Computed values

At the r2SCAN on r2SCAN+rVV10 geometries level, the 6-cation-layer unsupported (101) slab of polar Pmn2_1 HfO₂ (indices based on a 3.4 × 5.1 × 3.8 Å cell, 2 H₂O uptake on each face per 26 Å² cell, faces named relative to the as-cut polar direction) (remark: not checked against measurements; the film left that phase as it relaxed, and what it became depends on the search) shows a surface excess energy per unit area relative to the parent crystal and gaseous H₂O at 0 K, averaged over both sides of -0.308 J m-2 and a total energy referenced to the bulk monoclinic (P21/c) crystal and isolated H₂O molecules at T = 0 K of 41.4 meV per cation. According to r2SCAN on r2SCAN+rVV10 geometries, a wurtzite GaN (0001) slab model (space group P63mc, 6 cation layers, no substrate) (2×2 in-plane supercell, A = 35 Å², 2 OH⁻ added to the positive termination and an equal number of H⁺ to the negative one) (remark: not checked against measurements; unsure, as the film's gap is nearly or fully closed in r2SCAN+rVV10; includes the effect of the field from its faces' net charge) has a surface excess energy per unit area relative to the parent crystal and gaseous H₂O at 0 K, averaged over both sides of 1.050 J m-2, an energy above the bulk hexagonal wurtzite phase (P63mc) plus free H₂O at 0 K of 191.8 meV per cation and a H₂O adsorption energy per pair of charges placed on the faces, relative to the clean slab (negative if exothermic) of -4.927 eV. According to one-shot HSE06 on r2SCAN+rVV10 orbitals and geometries, a free-standing (001) film of 6 cation layers cut from polar orthorhombic (Pca21) ZrO2 (polar axis c, with 1 H2O taken up on each face per 27 Å² cell, faces named by its polarization as cut) (remark: not checked against measurements; the film left that phase as it relaxed, and what it became depends on the search) has a surface excess energy per unit area relative to the parent crystal and gaseous H₂O at 0 K, averaged over both sides of 0.389 J m-2. According to LDA on r2SCAN+rVV10 geometries, a wurtzite AlN (0001) slab model (space group P63mc, 6 cation layers, no substrate) (2×2 cell, with 1 × (F⁻ added on the positive face and H⁺ added on the negative face) per 33 Å² cell, faces named by its polarization as cut) (remark: not checked against measurements; the film left that phase as it relaxed, and what it became depends on the search) has a surface excess energy per unit area relative to the parent crystal and gaseous HF at 0 K, averaged over both sides of 1.731 J m-2 and an energy above the bulk hexagonal wurtzite phase (P63mc) plus free HF at 0 K of 300.1 meV per cation.